First-principles data

According to HSE06-D3(BJ)//r²SCAN+rVV10, the etch step (*Ge)GeF3 + HF(g) + NH3(g) → *GeH + GeF4(g) + NH3(g) (HF breaking the last Ge-Ge back bond, with NH3 as the proton's relay; once the site has reacted with 2 HF) on Ge(111), with one H on each top Ge atom (1.25 nm² cell) (remark: its k-points omit Γ, so the gap may be too wide) has a calculated initial thin-slab band gap including surface states of 1.86 eV, a vacuum-aligned HOMO level of the starting slab of -5.64 eV and a lowest unoccupied level of the slab relative to the vacuum level before reaction of -3.78 eV. At the DFT-r2SCAN level, F replacing O paired with Hf replacing Si (F_O–Hf_Si) in low quartz (SiO₂) (M_tot = 1 μ_B at q = 0, M_tot = 0 μ_B at q = -1, metastable state at q = -1) (remark: it has rearranged away from the named sites; one charge is never the lowest (negative U)) shows a configuration coordinate displacement ΔQ for the 0/-1 transition of 4.34 amu^½ Å and a largest atomic displacement between the 0 and -1 charge states of 0.63 Å. At the HSE06 on r²SCAN geometries level, an O atom (bonded to 3 In; 3.05 Å from the defect) at interstitial H (charge +1; as a hydroxyl; nearest metals In at 2.8 Å, In at 2.9 Å, In at 2.9 Å, In at 3.0 Å and In at 3.0 Å) in amorphous indium gallium zinc oxide with an atomic ratio of In:Ga:Zn = 10:1:1 (remark: such values missed their lab check; a learned potential made the glass; includes a lasting rearrangement of the glass) shows a ¹⁷O quadrupolar coupling constant C_Q of 5.36 MHz. According to PBEsol on r²SCAN geometries, vacancy-assisted Ca migration in cubic RuTi [Pm3̄m] (initial Ca substitution on the Ru sublattice with an Ru vacancy, most stable pair places Ca on a Ti site, chemical-potential bounds set by the pure elements or zero vacancy formation energy, no other compounds considered) (remark: the same calculation in r2SCAN missed its lab check; a structure wasn't relaxed in its final electronic state; may not be converged with the cell's size; an upper bound; diffusion in real samples may be far faster) has an activation energy of diffusion with equilibrium vacancies, Ru-rich of 6.54 eV and an activation energy of diffusion with equilibrium vacancies, Ti-rich of 5.03 eV. At the DFT-HSE06 level, B on Mg's site next to a vacancy of O in MgO [Fm-3m] (charge 0, spin 1/2, about Cs symmetry, nucleus: O with 5 Mg at 1.96 to 2.05 Å, 2.81 Å from the atom with the most spin, mean of 2 alike) shows a ¹⁷O HFC principal value Aii (lowest in magnitude) of -22.7 MHz, an oxygen-17 hyperfine interaction tensor eigenvalue with the middle absolute value of -22.8 MHz, a principal component of A(¹⁷O) with the largest absolute value of -36.3 MHz and a core-polarization contribution to the ¹⁷O isotropic hyperfine coupling constant of 3.17 MHz. According to DFT-HSE06, Ti replacing Hf paired with an interstitial H atom (Ti_Hf–Hᵢ) in HfZrO₄ [Pc] (polar orthorhombic phase, Hf and Zr in alternate (001) planes, charge -2, spin 1/2, about C1 symmetry, nucleus: Zr with 7 O at 2.05 to 2.25 Å, 3.42 Å from the atom with the most spin) (remark: hardly checked against measurements for such a metal; the isotropic part lacks core polarization) has a b(⁹¹Zr) (axial hf coupling, A∥ = a + 2b) of 0.19 MHz. At the ωB97X-D3(BJ) level, gaseous Ru(acac)2(cod) (name: bis(acetylacetonato)(1,5-cyclooctadiene)ruthenium) shows a largest O-Ru-cod angle of 136 degrees. At the DFT-r2SCAN level, C replacing Al (C_Al) in α-Al₂O₃ (overall spin moment 1 μB when the defect charge is 0, 0 μB when it is -1) (remark: it has rearranged away from the named sites; this method missed its lab check) shows an acceptor ionization energy (-1/0) of 4.24 eV and a (-1/0) CTL below the CBM of 2.91 eV. According to DFT-PBEsol, the step along [-12-10] (that of faces tilted towards (0001)) on the (10-11) surface of hexagonal Co [P6₃/mmc] ((202̄3) vicinal slab, no reconstruction, step height 1 layer, terrace width 10.0 Å, short first interlayer spacing on the terrace, second-lowest-energy step-edge termination (PBEsol), minimum coordination number 7 at Co, evaluated at the Co site of coordination number 10 within 2.92 Å) has a z − z_bulk (z along the outward normal of the vicinal surface) of 0.05 Å, an average relative bond-length change Δd/d_bulk of -0.2 %, a centre of gravity of the occupied d states referenced to the Fermi energy of -2.10 eV and an atomic moment μat of 1.68 Bohr magnetons. At the DFT-PBEsol level, polar o-ZrO₂ with 12.5% of the cations replaced by Ti (epitaxially strained to the (001) plane of the polar phase at +2% biaxial strain, in its own lowest-energy orientation, single Zr₂₈Ti₄O₆₄ SQS) (remark: not checked against measurements) shows a smallest pseudocubic lattice constant of 4.968 Å, an intermediate pseudocubic lattice parameter of 5.107 Å and a long-axis lattice parameter of the pseudocubic cell of 5.346 Å. According to DFT-HSE06, S replacing O paired with a vacant Ga site (S_O–Va_Ga) in β-Ga₂O₃ (charge 0, spin 1/2, on the Ga site with 4 O at a mean 1.84 Å and the O site with 3 Ga at a mean 1.87 Å, about C1 symmetry, nucleus: Ga with 6 O at 1.92 to 2.13 Å, 3.63 Å from the atom with the most spin) (remark: a lower, rearranged state exists; the isotropic part lacks core polarization) has a ⁶⁹Ga isotropic hyperfine coupling of -20.6 MHz and a ⁶⁹Ga anisotropic hyperfine parameter b (A∥ = a + 2b) of 0.87 MHz. According to RPBE//rev-vdW-DF2, the reaction H2O2* → 2 OH* on Ir(111) precovered with 1.9 (MeCp) per nm² (slab area 1.61 × 10⁻¹⁴ cm² per cell) (remark: no saddle was found on the path) has an Ea along the proposed path (from the adsorbed reactant) of 0.00 eV and a ΔE from the separately adsorbed products to the top of the proposed path of 2.26 eV.